Au2ZnAsS4 (space group I-42m, No. 121)
functional: GGA-PBEsol
N(E) within ~0.2 eV of EF: 0.399 states/eV per atom

Ni3ZnC (space group Pm-3m), +1.6% biaxial strain in the (001) plane
functional: HSE
N(E) within ~0.2 eV of EF: 0.591 states/eV per atom
strain-induced change in total energy: 6.135 meV/atom
average in-plane normal stress (+ tensile, − compressive): 5.612 GPa

Co2Si (space group Fm-3m, No. 225), +2% equibiaxial strain in (001)
functional: LDA
N(E) within ~0.2 eV of EF: 1.476 states/eV per atom
mean Fermi speed: 2.944 10⁵ m/s
spin polarization around the Fermi energy: -26.06 %
maximum local spin moment: 0.208 μ_B
strain-induced change in total energy: 8.560 meV/atom
average in-plane normal stress (+ tensile, − compressive): 5.950 GPa

ZrNbMoIr (space group F-43m, No. 216)
functional: LDA
N(E) within ~0.2 eV of EF: 0.461 states/eV per atom
mean Fermi speed: 3.664 10⁵ m/s

Cu3Sb (space group P63/mmc, No. 194)
functional: HSE
N(E) within ~0.2 eV of EF: 0.182 states/eV per atom

Zr4CN3 (space group P-3m1, No. 164)
functional: HISS
N(E) within ~0.2 eV of EF: 0.208 states/eV per atom

Nb3Mo5 (space group C2, No. 5)
functional: HSEsol
N(E) within ~0.2 eV of EF: 0.387 states/eV per atom

TiAu3 (space group I4/mmm, No. 139)
functional: HISS
N(E) within ~0.2 eV of EF: 0.538 states/eV per atom
mean Fermi speed: 5.111 10⁵ m/s